{"compound": "amorphous HfO2 with 6.7 OH per nm²", "system": "inhibitor layer of methanesulfonic acid (bound by MeSO3H + OH* → CH3SO3* + H2O), 1.19 nm² cell", "method": "optB88-vdW//r2SCAN+rVV10", "remark": "r2SCAN+rVV10 missed its lab check on layers' densities and losses; one patch of a glass that a learned potential made", "ΔE_rxn per added molecule, 0 → 0.8 nm⁻² [eV]": -1.28, "ΔE_rxn per added molecule, 0.8 → 1.7 nm⁻² [eV]": -1.04, "ΔE_rxn per added molecule, 1.7 → 2.5 nm⁻² [eV]": -1.26, "ΔE_rxn per added molecule, 2.5 → 3.3 nm⁻² [eV]": -0.87, "ΔE_rxn per added molecule, 3.3 → 4.2 nm⁻² [eV]": -0.36, "ΔE_rxn per added molecule, 4.2 → 5 nm⁻² [eV]": 0.02}
{"compound": "Sr single atom on pristine 1H-phase TaS2 monolayer, free-standing", "system": "transition-state structure for through-plane migration across the sheet", "method": "rev-vdW-DF2", "sheet distortion energy (E_dist) [eV]": 6.66}